Calculated properties

According to r2SCAN, tetragonal Pd6InSn [P4/mmm, No. 123] has a calculated Eg of 0.00 eV.

At the r2SCAN shifted to the HSE06 gap level, Ba3SrRe2O9 [P63/m] shows a no(589 nm) of 1.36 and a refractive index along the c axis at 589 nm of 0.02.